First-principles data

compound  symmetry  method  average volume per atom [A^3/atom]
CsLiMg3Co8Si16O40F8  C2/m  r2SCAN+U+rVV10  12.7